r²SCAN+rVV10 gives a-Zr0.67Hf0.24La0.09O1.35N0.403 (remark: a learned potential made the glass) a density of 6.556 g/cc, a modulus of elasticity of 134 GPa, a mean cation coordination number of 6.16, a mean bond length of 2.174 angstrom and an E_form of -3.18 eV atom⁻¹.
r²SCAN+rVV10 gives amorphous La58Si42 oxide (remark: a learned potential made the glass) a density of 4.990 g/cc, a modulus of elasticity of 72.7 GPa, a mean cation coordination number of 5.93, a mean bond length of 2.269 angstrom and an E_form of -3.49 eV atom⁻¹.
r²SCAN+rVV10 gives amorphous Al55La45 oxide (remark: a learned potential made the glass) a density of 4.795 g/cc, a modulus of elasticity of 97.5 GPa, a mean cation coordination number of 5.47, a mean bond length of 2.189 angstrom and an E_form of -3.48 eV atom⁻¹.
r²SCAN+rVV10 predicts that a-(SnO2)0.548(ZnO)0.376(In2O3)0.075 (remark: a learned potential made the glass) has a density of 6.384 g/cc, a modulus of elasticity of 119 GPa, a mean cation coordination number of 5.36, a mean bond length of 2.062 angstrom and an E_form of -1.71 eV atom⁻¹.
r²SCAN+rVV10 predicts that amorphous Zr36Nb35Ti29 oxide (remark: a learned potential made the glass) has a density of 4.688 g/cc, a modulus of elasticity of 102 GPa, a mean cation coordination number of 5.96, a mean bond length of 2.026 angstrom and an E_form of -3.24 eV atom⁻¹.
r²SCAN+rVV10 gives a-Si0.68Ca0.32O1.16N0.347 (remark: a learned potential made the glass) a density of 2.741 g/cc, a modulus of elasticity of 84.1 GPa, a mean cation coordination number of 4.65, a mean bond length of 1.979 angstrom and an E_form of -2.66 eV atom⁻¹.
r²SCAN+rVV10 gives a-Hf0.68Ba0.32O0.738N0.628 (remark: a learned potential made the glass) a density of 8.048 g/cc, a modulus of elasticity of 92.6 GPa, a mean cation coordination number of 5.83, a mean bond length of 2.368 angstrom and an E_form of -2.62 eV atom⁻¹.
r2SCAN gives amorphous Co60P20Zr15Si5 (remark: a learned potential made the glass) a density of 7.507 g/cc, a mean coordination of 11.7, a mean bond length of 2.594 angstrom and an E_form of -0.394 eV atom⁻¹.
r²SCAN+rVV10 predicts that a-Si0.92Mg0.08O1.78N0.094 (remark: a learned potential made the glass) has a density of 2.321 g/cc, a modulus of elasticity of 72.3 GPa, a mean cation coordination number of 4.02, a mean bond length of 1.664 angstrom and an E_form of -2.84 eV atom⁻¹.
r²SCAN+rVV10 predicts that a-Ge32Te8Se60 (at.%) (remark: a learned potential made the glass) has a density of 4.276 g/cc, a modulus of elasticity of 15.6 GPa, a mean coordination of 2.65, a mean bond length of 2.409 angstrom and an E_form of -0.172 eV atom⁻¹.
r²SCAN+rVV10 predicts that a-(Ta2O5)0.92(Sc2O3)0.08 (remark: a learned potential made the glass) has a density of 7.189 g/cc, a modulus of elasticity of 80.6 GPa, a mean cation coordination number of 5.57, a mean bond length of 1.963 angstrom and an E_form of -3.07 eV atom⁻¹.
r²SCAN+rVV10 predicts that amorphous Ga37Sn33Si30 oxide (remark: a learned potential made the glass) has a density of 4.778 g/cc, a modulus of elasticity of 99.2 GPa, a mean cation coordination number of 4.88, a mean bond length of 1.900 angstrom and an E_form of -2.17 eV atom⁻¹.
r²SCAN+rVV10 gives a-Ge6Sb16Te78 (at.%) (remark: a learned potential made the glass) a density of 5.750 g/cc, a modulus of elasticity of 20.1 GPa, a mean coordination of 2.48, a mean bond length of 2.832 angstrom and an E_form of 0.0615 eV atom⁻¹.
r²SCAN+rVV10 predicts that a-Ge39Si11Sb6Te44 (at.%) (remark: a learned potential made the glass) has a density of 5.209 g/cc, a modulus of elasticity of 31.9 GPa, a mean coordination of 3.09, a mean bond length of 2.626 angstrom and an E_form of 0.0788 eV atom⁻¹.
r²SCAN+rVV10 gives a-Al0.54Hf0.46O1.603N0.084 (remark: a learned potential made the glass) a density of 6.545 g/cc, a modulus of elasticity of 156 GPa, a mean cation coordination number of 5.38, a mean bond length of 1.976 angstrom and an E_form of -3.35 eV atom⁻¹.
r²SCAN+rVV10 predicts that a-Y0.92Sr0.08O0.612N0.565 (remark: a learned potential made the glass) has a density of 4.896 g/cc, a modulus of elasticity of 94.4 GPa, a mean cation coordination number of 5.22, a mean bond length of 2.329 angstrom and an E_form of -2.60 eV atom⁻¹.
r²SCAN+rVV10 predicts that a-(In2O3)0.46(GeO2)0.263(ZnO)0.204(SnO2)0.073 (remark: a learned potential made the glass) has a density of 6.306 g/cc, a modulus of elasticity of 106 GPa, a mean cation coordination number of 5.30, a mean bond length of 2.084 angstrom and an E_form of -1.76 eV atom⁻¹.
r²SCAN+rVV10 gives a-Si0.61La0.34Al0.05O1.335N0.313 (remark: a learned potential made the glass) a density of 4.188 g/cc, a modulus of elasticity of 91.6 GPa, a mean cation coordination number of 5.07, a mean bond length of 2.087 angstrom and an E_form of -2.91 eV atom⁻¹.
r²SCAN+rVV10 predicts that a-(ZrO2)0.609(La2O3)0.149(TiO2)0.138(SiO2)0.103 (remark: a learned potential made the glass) has a density of 5.323 g/cc, a modulus of elasticity of 113 GPa, a mean cation coordination number of 6.43, a mean bond length of 2.203 angstrom and an E_form of -3.61 eV atom⁻¹.
r²SCAN+rVV10 gives amorphous La61Hf34Ta5 oxide (remark: a learned potential made the glass) a density of 7.519 g/cc, a modulus of elasticity of 108 GPa, a mean cation coordination number of 6.72, a mean bond length of 2.354 angstrom and an E_form of -3.74 eV atom⁻¹.
r2SCAN gives amorphous Cu72W16Zr12 (remark: a learned potential made the glass) a density of 10.37 g/cc, a mean coordination of 12.2, a mean bond length of 2.681 angstrom and an E_form of 0.147 eV atom⁻¹.
r²SCAN+rVV10 predicts that a-(Ga2O3)0.275(In2O3)0.252(SnO2)0.473 (remark: a learned potential made the glass) has a density of 6.240 g/cc, a modulus of elasticity of 117 GPa, a mean cation coordination number of 5.36, a mean bond length of 2.043 angstrom and an E_form of -1.85 eV atom⁻¹.
r²SCAN+rVV10 gives a-Ge10Si22Sb10Te58 (at.%) (remark: a learned potential made the glass) a density of 4.817 g/cc, a modulus of elasticity of 19.4 GPa, a mean coordination of 2.78, a mean bond length of 2.626 angstrom and an E_form of 0.0293 eV atom⁻¹.
r²SCAN+rVV10 gives a-(HfO2)0.606(La2O3)0.194(Y2O3)0.097(BaO)0.103 (remark: a learned potential made the glass) a density of 7.385 g/cc, a modulus of elasticity of 107 GPa, a mean cation coordination number of 6.47, a mean bond length of 2.319 angstrom and an E_form of -3.73 eV atom⁻¹.